Calculated properties

HSE06 gives a magnesium substitutional in diamond (C) (charge 0, spin 1, about C3v symmetry, nucleus: C with 4 C at 1.53 to 1.55 Å, 2.3 Å from the atom with the most spin, mean of 9 alike) a ¹³C hyperfine A-tensor eigenvalue closest to zero of 10.7 MHz, an A(¹³C) principal value (second largest in magnitude) of 10.8 MHz, a ¹³C hyperfine tensor eigenvalue with the largest absolute value of 18.2 MHz and a part of the ¹³C hyperfine constant a_iso due to core-electron spin polarization of -2.33 MHz.
HSE06 gives interstitial C in 3C-SiC (space group F-43m) (3C polytype, charge 0, spin 1, about D2d symmetry, nucleus: C with 1 C at 1.37 Å and 2 Si at 1.78 Å, part of the defect and with the most spin, mean of 2 alike) a ¹³C hyperfine A-tensor eigenvalue closest to zero of -2.07 MHz, an A(¹³C) principal value (second largest in magnitude) of -14.7 MHz, a ¹³C hyperfine tensor eigenvalue with the largest absolute value of 74.1 MHz and a part of the ¹³C hyperfine constant a_iso due to core-electron spin polarization of -39.6 MHz.
HSE06 predicts that oxygen-site carbon in sapphire (Al2O3) (charge -1, spin 1/2, about C2 symmetry, nucleus: C with 4 Al at 1.88 to 1.97 Å, part of the defect and with the most spin) has a ¹³C hyperfine A-tensor eigenvalue closest to zero of -36.1 MHz, an A(¹³C) principal value (second largest in magnitude) of -36.4 MHz, a ¹³C hyperfine tensor eigenvalue with the largest absolute value of 158 MHz and a part of the ¹³C hyperfine constant a_iso due to core-electron spin polarization of -71.3 MHz.
HSE06 predicts that C on O's site next to interstitial F in monoclinic HfO2 (space group P21/c) (charge 0, spin 1/2, on the O site with 3 Hf at a mean 2.08 Å, about C1 symmetry, nucleus: C with 1 O at 1.44 Å and 3 Hf at 2.21 to 2.53 Å, part of the defect and with the most spin) (remark: a lower, rearranged state exists) has a ¹³C hyperfine A-tensor eigenvalue closest to zero of -1.71 MHz, an A(¹³C) principal value (second largest in magnitude) of 4.93 MHz, a ¹³C hyperfine tensor eigenvalue with the largest absolute value of 192 MHz and a part of the ¹³C hyperfine constant a_iso due to core-electron spin polarization of -72.3 MHz.